Simulation summary

At the r2SCAN+rVV10 on r2SCAN geometries level, one impact of a neutral 5 eV O atom on rearranged configuration of F- and NH-bearing amorphous Si$_{3}$N$_{4}$ (polar angle 0°, aim 0.1 Å from highest Si, trajectory clearing F at 0.6 Å above the top by 0.69 Å and Si at 0.8 Å below the top by 0.10 Å, T$_{slab}$ = 0 K) (remark: not checked against measurements; one trajectory, not a mean; a learned potential made the glass) shows a lasting energy change of the relaxed slab holding the O and whatever left it, at rest, relative to the untouched slab and the free projectile of -2.87 eV.